| Formula | System | Theory | Remark | Defect level (+1/0) above EV of 4H-SiC [eV] | Defect level (0/-1) above EV of 4H-SiC [eV] |
|---|---|---|---|---|---|
| •Si≡C3 defect near the SiO₂/4H-SiC(112̄0) interface | 0.8 Å into the 4H-SiC from interface 2 | HSE06 | one site in one model; this method failed its lab check | 1.69 | 2.94 |